an isolated pair of neutral Ge and Os atoms, lowest electronic state found, the interaction energy over the bare nuclei's repulsion by scalar-relativistic r2SCAN (remark: not checked against measurements) => screening function at r = 0.8 Å 0.0110, screening function at r = 0.9 Å 0.00751